Simulation summary

Q: What does DFT-LDA give for Pd$_4$Pt$_5$ (space group I4/mmm, no. 139)?
A: The density of states N(E) averaged over approximately E$_F$ ± 0.4 eV is 1.606 states/eV per atom.

Task: estimate the HSE result for a neutral Mo$_{W}$ center in NbW$_2$Mo$_3$ (space group Cmmm, no. 65) (36-atom simulation cell).
Answer: density of states N(E) averaged over approximately E$_F$ ± 0.4 eV 0.353 states/eV per atom

Q: What does TM give for ScIr$_6$Si$_4$ (space group P$\bar{6}$m2, no. 187)?
A: The density of states N(E) averaged over approximately E$_F$ ± 0.4 eV is 0.344 states/eV per atom.

Q: What does HSE give for a neutral V$_{Zr}$ center in ZrPd$_2$Si$_2$ (space group Cmc2$_1$, no. 36) (30-atom simulation cell)?
A: The density of states N(E) averaged over approximately E$_F$ ± 0.4 eV is 0.327 states/eV per atom.

Task: estimate the HSE result for a W$_{Sc}$ center in Sc$_2$NbSi$_2$ (space group P4/mbm, no. 127) (1 out of 12).
Answer: density of states N(E) averaged over approximately E$_F$ ± 0.4 eV 0.511 states/eV per atom

Q: What does HSE12s give for a neutral V$_{La}$ center (site 2 of 4) in La$_9$AlSn$_2$ (space group P4/mmm, no. 123) (24-atom simulation cell)?
A: The density of states N(E) averaged over approximately E$_F$ ± 0.4 eV is 0.992 states/eV per atom.

Task: estimate the HSE result for Sc$_4$SnBiN$_2$ (space group P$\bar{6}$m2, no. 187).
Answer: density of states N(E) averaged over approximately E$_F$ ± 0.4 eV 0.377 states/eV per atom

Q: What does rVV10 give for a Pb$_{Al}$ center (next to 7 Al, 3 Ir and 1 Ti) in TiIr$_2$Al$_8$ (space group Immm, no. 71) (doped with 2.5% lead) (remark: doubtful: the average over energy may be far from the value at the Fermi level itself, and can even change the other way)?
A: The density of states N(E) averaged over approximately E$_F$ ± 0.4 eV is 0.325 states/eV per atom.

Q: What does GGA-PBEsol give for a Ni$_{Fe}$ center in epsilon-Fe (1 out of 36) (remark: doubtful: it relaxed to a cell whose proportions differ from the given one's by over 8%)?
A: The density of states N(E) averaged over approximately E$_F$ ± 0.4 eV is 1.240 states/eV per atom, the spin polarization near the Fermi level is 1.38 %, the cell spin magnetic moment is 1.309 μB and the largest single-site spin moment (m$_{max}$) is 0.888 μB.

Q: What does DFT-LDA give for a Ga$_{Ni}$ center in L12 Ni$_3$Sn (space group Pm$\bar{3}$m, no. 221) (1 out of 24)?
A: The density of states N(E) averaged over approximately E$_F$ ± 0.4 eV is 0.573 states/eV per atom.

Q: What does HSE give for an Y$_{Hf}$ center (3-fold site) in Hf$_4$BiAsP$_2$ (space group P$\bar{6}$m2, no. 187) (1 out of 16)?
A: The density of states N(E) averaged over approximately E$_F$ ± 0.4 eV is 0.261 states/eV per atom.

Q: What does HISS give for Ba2Pt4Ga3Sb (space group C222)?
A: The density of states N(E) averaged over approximately E$_F$ ± 0.4 eV is 0.299 states/eV per atom.

When CoFe (Pm-3m) is measured, the ordered moment is 2.8 μB (for Fe, ordered alloy, approximate, neutron diffraction and magnetization).
Task: estimate the vdW-DF-C09 result for CoFe (space group R$\bar{3}$m, no. 166).
Answer: density of states N(E) averaged over approximately E$_F$ ± 0.4 eV 0.924 states/eV per atom, spin polarization near the Fermi level -66.57 % and largest single-site spin moment (m$_{max}$) 2.704 μB

Task: estimate the GGA-PBEsol result for a neutral V$_{Sn}$ center (site 1 of 4) in Sn$_4$GeSi$_9$ (space group Cm, no. 8) (42-atom simulation cell) (remark: doubtful: it relaxed to a cell whose proportions differ from the given one's by over 8%).
Answer: density of states N(E) averaged over approximately E$_F$ ± 0.4 eV 0.168 states/eV per atom

Q: What does TM give for Ir$_3$Pt (space group P4/mmm, no. 123)?
A: The density of states N(E) averaged over approximately E$_F$ ± 0.4 eV is 1.071 states/eV per atom.

Task: estimate the GGA-PBEsol result for Pt2AuAg8 (space group C2/m).
Answer: density of states N(E) averaged over approximately E$_F$ ± 0.4 eV 0.329 states/eV per atom